[DFT (PBEsol)] ScTi₅Co₆ (Immm): atomic volume = 13.0 Å3/atom
[DFT (PBEsol)] HfTa₂C₂ (Immm): atomic volume = 13.5 Å3/atom